GGA-PBE run on CrWB2 (Amm2), (010) surface, 4.5 Å film (remark: doubtful) finished: theoretical band gap E_g = 0.00 eV
GGA-PBEsol run on alpha-quartz silica, (0001) surface, 9.1 Å slab finished: valence band maximum below the vacuum level = 8.36 eV [measured: SiO2 (amorphous): ionisation energy = 9.4 eV]
PBEsol+D3 run on Mg3ZnS4 (R-3m), (11-20) surface, 3.6 Å film finished: valence band maximum below the vacuum level = 6.24 eV
r2SCAN+rVV10 run on 2H-molybdenum diselenide, neutral vacancy on the molybdenum sublattice (VMo), 24-atom supercell, Mo-rich conditions finished: formation enthalpy = 5.62 eV
PBE+D3(BJ) run on trigonal ordered InSe₀.₅S₀.₅ (P3̄m1), 2D sheet, 2-layer-thick film finished: cleavage energy = 0.31 J m-2
GGA-PBEsol run on rhombohedral ordered PbS₀.₅Se₀.₅ (R3̄m), arsenic dopant on a sulfur site (AsS), site fraction 1/7 (remark: doubtful) finished: substitution energy E_sub = 1.69 eV
GGA-PBEsol run on rhombohedral Ti₂Pd₃Si₂ (R3m), germanium dopant on a silicon site (GeSi) (11-fold site), 12.5% Ge doping finished: DOS near E_F (about ±0.4 eV) = 0.476 states/eV per atom
GGA-PBE run on InGa2P2As (Imm2), (100) surface, 4.0 Å film finished: electron affinity (EA) = 3.60 eV
GGA-PBEsol run on rhombohedral ordered Hg₀.₅Zn₀.₅Se (R3m), (112̄0) surface, 10.4 Å slab finished: electron affinity (EA) = 4.60 eV
WC run on HfZr3O8 (Pmm2), neutral Cu interstitial, 24-atom cell finished: theoretical maximum gap around the Fermi energy = 2.308 eV, theoretical E_gap (HOMO-LUMO) = 0.148 eV
LDA run on Ga3Sc2AlP3N3 (Cm) finished: theoretical band gap E_g = 1.28 eV
HSE run on monoclinic ordered Ge₀.₇₅Si₀.₂₅ (Cm) finished: theoretical band gap E_g = 0.74 eV
PBE+D3(BJ) run on ZrSnSSe3 (Cm), Nb substituting for Zr (site 2 of 2), 1 in 6 finished: lattice parameter a = 13.70 angstrom, unit cell dimension b = 3.729 angstrom, unit-cell parameter c = 13.06 angstrom, ⟨d⟩ from the doped site to its 6 NNs = 2.573 angstrom, change in average atomic volume = -1.422 %
GGA-PBE run on monoclinic ordered ZrMo₀.₅W₀.₅O₅ (Cm), nitrogen dopant on an oxygen site (NO) (site 7 of 8), 5% N doping finished: net spin magnetization integrated over the cell = 1 μ_B, largest local magnetic moment (spin contribution) = 0.687 μ_B
GGA-PBE run on C1b NiMnSb, (110) surface, 10.4 Å slab (remark: doubtful: the average over energy may be far from the value at the Fermi level itself, and can even change the other way) finished: spin polarisation near the Fermi level = 70.97 %
LDA run on rhombohedral ordered GaTe₀.₅Se₀.₅ (R3m), 2D sheet, 1 layer thick (remark: doubtful) finished: valence band maximum below the vacuum level = 5.20 eV